Formula; Symmetry; Case; Method; Remark; Result
PtAl; P213; Al on Pt's site paired with one Pt vacancy; DFT-r2SCAN; this method missed its lab check on diffusion in compounds; effective energy of formation of the defect at 300 °C, stoichiometric crystal 3.88 eV
zirconium silicide (ZrSi₂); Cmcm, No. 63; Si self-interstitial (Siᵢ); DFT-PBEsol; not checked against measurements; effective energy of formation of the defect at 300 °C, stoichiometric crystal 2.93 eV
Pt adatom on Al/Pt-terminated fluorite PtAl2(110); -; ideal cut; DFT-r2SCAN; "not checked against measurements; this ideal face wouldn't be stable in equilibrium"; effective formation energy at 300 °C relative to the stoichiometric bulk crystal 0.07 eV
intermetallic Al₃Sc; Pm-3m, No. 221; Sc self-interstitial (Scᵢ); DFT-PBEsol; "not checked against measurements; its lowest form is Sc on Al's site plus Al interstitial"; "effective energy of formation of the defect at 300 °C, stoichiometric crystal 4.31 eV; binding energy of the complex (Sc on Al's site and Al interstitial, positive means attraction) 0.55 eV"
the Si vacancy on Si-terminated MnP-type RhSi(001); -; ideal cut, lowest-energy termination; DFT-r2SCAN; "not checked against measurements; this ideal face wouldn't be stable in equilibrium"; effective formation energy at 300 °C relative to the stoichiometric bulk crystal -0.34 eV
NiAl; Pm-3m; Al on Ni's site paired with one Ni vacancy; DFT-r2SCAN; this method missed its lab check on diffusion in compounds; effective energy of formation of the defect at 300 °C, stoichiometric crystal 2.80 eV
Ta2Si; I4/mcm; Ta vacancy; DFT-PBEsol; the same calculation in r2SCAN missed its lab check on diffusion in compounds; effective energy of formation of the defect at 300 °C, stoichiometric crystal 2.80 eV
hafnium silicide (Hf₂Si); I4/mcm, No. 140; Si self-interstitial (Siᵢ); RPBE; not checked against measurements; effective energy of formation of the defect at 300 °C, stoichiometric crystal 4.36 eV
extra Al atom adsorbed on the terminating Al/Hf layer of CrB-type HfAl(111); -; ideal cut, lowest-energy termination; RPBE; not checked against measurements; effective formation energy at 300 °C relative to the stoichiometric bulk crystal 0.48 eV
the Al vacancy on Al-terminated C2/m Al8Mo3(201); -; ideal cut, cell with β = 101°; DFT-PBEsol; "not checked against measurements; its lowest form is 2 × Al vacancy plus Al adatom; another, rearranged cut of this plane is lower; this ideal face wouldn't be stable in equilibrium"; effective formation energy at 300 °C relative to the stoichiometric bulk crystal -0.22 eV
the Si adatom on Si/Ti-terminated FeB-type TiSi(010); -; ideal cut; DFT-r2SCAN; "not checked against measurements; this ideal face wouldn't be stable in equilibrium"; effective formation energy at 300 °C relative to the stoichiometric bulk crystal -0.39 eV
OsSi; Pm-3m; Os-Si divacancy; RPBE; the same calculation in r2SCAN missed its lab check on diffusion in compounds; effective energy of formation of the defect at 300 °C, stoichiometric crystal 2.03 eV
the Ni vacancy on Al-terminated D513 Ni2Al3(0001); -; ideal cut, lowest-energy termination; RPBE; "not checked against measurements; this ideal face wouldn't be stable in equilibrium"; effective formation energy at 300 °C relative to the stoichiometric bulk crystal 0.44 eV
hafnium silicide (HfSi₂); Cmcm, No. 63; Si–vacancy pair on the Hf sublattice; DFT-r2SCAN; this method missed its lab check on diffusion in compounds; effective energy of formation of the defect at 300 °C, stoichiometric crystal 2.33 eV
Si vacancy on Ni/Si-terminated fluorite NiSi2(110); -; ideal cut; RPBE; "not checked against measurements; which defect holds an off-stoichiometry is unsure; this ideal face wouldn't be stable in equilibrium"; effective formation energy at 300 °C relative to the stoichiometric bulk crystal 0.88 eV
the Si vacancy on Nb/Si-terminated C40 NbSi2(11-20); -; ideal cut, lowest-energy termination; DFT-PBEsol; "not checked against measurements; its lowest form is Si vacancy plus Si on Nb's site plus Nb on Si's site; this ideal face wouldn't be stable in equilibrium"; effective formation energy at 300 °C relative to the stoichiometric bulk crystal 1.39 eV
intermetallic Al₂Y; Fd-3m, No. 227; Y vacancy (V_Y); RPBE; the same calculation in r2SCAN missed its lab check on diffusion in compounds; effective energy of formation of the defect at 300 °C, stoichiometric crystal 1.59 eV
ruthenium silicide (RuSi); Pm-3m, No. 221; Si self-interstitial (Siᵢ); DFT-PBEsol; not checked against measurements; effective energy of formation of the defect at 300 °C, stoichiometric crystal 6.39 eV
the Al vacancy on Al-terminated D023 Al3Zr(112); -; ideal cut, lowest-energy termination; DFT-r2SCAN; "not checked against measurements; may include the magnetism of the slab's underside"; effective formation energy at 300 °C relative to the stoichiometric bulk crystal 1.27 eV
Al adatom on the Sc-terminated C15 Al₂Sc(100) surface; -; ideal cut, lowest-energy termination; RPBE; "not checked against measurements; may include the magnetism of the slab's underside; this ideal face wouldn't be stable in equilibrium"; effective formation energy at 300 °C relative to the stoichiometric bulk crystal 0.08 eV
the Au vacancy on Al/Au-terminated fluorite AuAl2(110); -; ideal cut; RPBE; "not checked against measurements; its lowest form is Al vacancy plus Al on Au's site; may depend on the cell's size; this ideal face wouldn't be stable in equilibrium"; effective formation energy at 300 °C relative to the stoichiometric bulk crystal 0.97 eV
intermetallic Zr₄Al₃; P6/mmm, No. 191; Al self-interstitial (Alᵢ); DFT-r2SCAN; not checked against measurements; effective energy of formation of the defect at 300 °C, stoichiometric crystal 4.30 eV
intermetallic Ru₂Al₃; I4/mmm, No. 139; Al–vacancy pair on the Ru sublattice; RPBE; "the same calculation in r2SCAN missed its lab check on diffusion in compounds; uses lower magnetic states in which it wasn't relaxed"; effective energy of formation of the defect at 300 °C, stoichiometric crystal 3.34 eV
scandium silicide (ScSi); Cmcm, No. 63; paired Sc and Si vacancies; DFT-PBEsol; the same calculation in r2SCAN missed its lab check on diffusion in compounds; effective energy of formation of the defect at 300 °C, stoichiometric crystal 3.72 eV